Calculated properties

Q: What does HSE06+D3(BJ) give for InSbCl6 (P312, no. 149)?
A: The calculated maximum gap around the Fermi energy is 3.752 eV and the calculated E_gap (HOMO-LUMO) is 3.752 eV.

Q: What does DD-r2SCANH give for H2CuSeO5 (P-1, no. 2) (remark: doubtful)?
A: The calculated maximum gap around the Fermi energy is 4.958 eV.

Task: estimate the DFT-r2SCAN result for a niobium atom occupying a sulfur lattice site (site 1 of 2) in Bi2S3O12 (C2/c, no. 15) (substitution level 1/6).
Answer: calculated maximum gap around the Fermi energy 4.673 eV and calculated E_gap (HOMO-LUMO) 0.000 eV

Q: What does DFT-HSE06 give for NaBaBO3 (C2/m, no. 12)?
A: The calculated maximum gap around the Fermi energy is 5.530 eV and the calculated E_gap (HOMO-LUMO) is 5.530 eV.

Q: What does r2SCAN+D4 give for the neutral magnesium self-interstitial in MgCdIn4O8 (R3m, no. 160) (calculated in a cell of 28 atoms)?
A: The calculated maximum gap around the Fermi energy is 1.380 eV and the calculated E_gap (HOMO-LUMO) is 0.000 eV.

Task: estimate the DFT-r2SCAN result for a neutral tin-on-titanium antisite defect in Ba3Ti2SnO9 (Cmm2, no. 35) (calculated in a cell of 30 atoms).
Answer: calculated maximum gap around the Fermi energy 3.198 eV and calculated E_gap (HOMO-LUMO) 3.198 eV

Q: What does DFT-HSE06 give for a palladium atom occupying a silicon lattice site in orthorhombic ZnSiN2 (substitution level 1/8)?
A: The calculated maximum gap around the Fermi energy is 1.668 eV, the calculated E_gap (HOMO-LUMO) is 1.380 eV, the net spin magnetisation per cell is 2 μ_B and the largest local magnetic moment (spin contribution) is 0.691 μ_B.

Task: estimate the DFT-HSE06 result for the neutral nitrogen self-interstitial in Sc2GaAl2N5 (Imm2, no. 44) (calculated in a cell of 50 atoms) (remark: doubtful).
Answer: calculated maximum gap around the Fermi energy 1.918 eV

Task: estimate the DFT (LDA) result for AlSiP (P3m1).
Answer: calculated maximum gap around the Fermi energy 1.000 eV and calculated E_gap (HOMO-LUMO) 1.000 eV

Task: estimate the SCAN+rVV10 result for the neutral chlorine vacancy in a sheet of TeAsCl (calculated in a cell of 36 atoms).
Answer: calculated maximum gap around the Fermi energy 1.277 eV and calculated E_gap (HOMO-LUMO) 0.250 eV

Q: What does DFT-HSE06 give for a neutral Zn vacancy (site 1 of 5) in MgZn5S3Te3 (P3m1) (36-atom cell) (remark: doubtful)?
A: The calculated maximum gap around the Fermi energy is 0.991 eV and the net spin magnetisation per cell is 0.000 μ_B.

Q: What does DFT-HSE06 give for the neutral fluorine vacancy (3-fold site) in AgNi2GaF8 (Cmmm, no. 65) (calculated in a cell of 24 atoms)?
A: The calculated maximum gap around the Fermi energy is 1.464 eV, the calculated E_gap (HOMO-LUMO) is 1.037 eV, the net spin magnetisation per cell is 7 μ_B and the largest local magnetic moment (spin contribution) is 1.794 μ_B.